Computed values

Crystal; Symmetry; Case; Method; Result
GdGa2; P6/mmm; +1% uniaxial strain along [1-100]; PBEsol; mean transverse strain -0.282 %
monoclinic Bi2F8Fe; C2/m; +0.5% biaxial strain in the (001) plane; PBEsol+DMFT; "largest lasting moment of a d shell in the paramagnet 3.920 μB; largest instantaneous moment of a d shell 3.930 μB"